Simulation summary

compound & space group & case & theory & remark & result \\
\hline
Ti$_{3}$Ru$_{2}$Pt & P4/mmm & - & GGA-PBEsol & - & electronic density of states near the Fermi level (within about 0.2 eV) 0.926 states/eV per atom \\
Zr$_{4}$RhGa(100) surface & I422 & 16.6 Å thick layer & HSE & - & electronic density of states near the Fermi level (within about 0.2 eV) 0.649 states/eV per atom \\
Ag$_{2}$Sn & - & (100)-oriented slab, t ≈ 7 Å, outermost Sn atoms replaced with Bi & r²SCAN & doubtful & electronic density of states near the Fermi level (within about 0.2 eV) 0.249 states/eV per atom \\
Pd$_{3}$CuIn$_{2}$ & P4/mmm & - & GGA-PBEsol & - & electronic density of states near the Fermi level (within about 0.2 eV) 0.387 states/eV per atom; C11 140.8 GPa; C12 152.9 GPa; C13 155.4 GPa; C33 162.8 GPa; C44 61.39 GPa \\
TiRu$_{5}$Al$_{4}$(110) surface & P4/mmm & 6.4 Å thick layer & HISS & - & electronic density of states near the Fermi level (within about 0.2 eV) 0.390 states/eV per atom \\
RuCuAl$_{4}$ & - & (100)-oriented slab, t ≈ 12 Å, outermost Al atoms replaced with Ni & GGA-PBEsol & - & electronic density of states near the Fermi level (within about 0.2 eV) 0.523 states/eV per atom \\
Ag2BrCl3 & Pm & - & v2-sregTM & - & electronic density of states near the Fermi level (within about 0.2 eV) 0.795 states/eV per atom \\
Co$_{2}$PtNiCu$_{4}$(11$\bar{2}$0) surface & P3m1 & 6.4 Å thick layer & r2SCAN+rVV10 & - & electronic density of states near the Fermi level (within about 0.2 eV) 0.645 states/eV per atom; spin polarization P close to the Fermi level -45.25 %; maximum site-projected spin moment 2.111 μB \\